Calculated properties

With DFT (PBEsol), we obtain for Ru2PtCuAl2 (space group P-4m2) a total magnetic moment per atom of 0.2 μB per atom.
With DFT (r2SCAN), we obtain for Bi₃NiO₆ (space group P31c, no. 159) a total magnetic moment per atom of 0.3 μB per atom.
Calculations on CaMnBi₂ (space group P4/nmm, no. 129) (+3% shear strain between [110] and [001]) with DFT (r2SCAN) (remark: not the ground state) yield a total magnetic moment per atom of 1.1 μB per atom.
With DFT (LDA), we obtain for Nb₂MnSi₆ (space group C222, no. 21) (+3% biaxial strain in the (001) plane, other dimensions held) a total magnetic moment per atom of 0.1 μB per atom.
With PBE+U, we obtain for Na₆Co₂O₅ (space group P4₂/mnm, no. 136) a total magnetic moment per atom of 0.0 μB per atom.
Calculations on Ca4ScFe (space group Pnma) with DFT (PBE) yield a total magnetic moment per atom of 0.1 μB per atom.
With DFT (PBE), we obtain for NiBrI (space group R3m) (+1.5% biaxial strain in the (0001) plane) a total magnetic moment per atom of 0.0 μB per atom.
With optB88-vdW, we obtain for Mn₂RuPtAs₂ (space group Pmn2₁, no. 31) a total magnetic moment per atom of 1.0 μB per atom.
Calculations on Ni2P2S3Se3 (space group R3) with r2SCAN+rVV10 yield a total magnetic moment per atom of 0.0 μB per atom.
Calculations on PdNi (space group Pmmn, no. 59) (spins alternating (110) planes) with DFT (LDA) yield a total magnetic moment per atom of 0.0 μB per atom.
With rev-vdW-DF2, we obtain for MnCl2 (space group C2/m) (-3% biaxial strain in the (001) plane, other dimensions held) a total magnetic moment per atom of 0.0 μB per atom.
With RPBE, we obtain for Pb2CoN2 (space group I4/mmm) (remark: not the ground state) a total magnetic moment per atom of 0.5 μB per atom.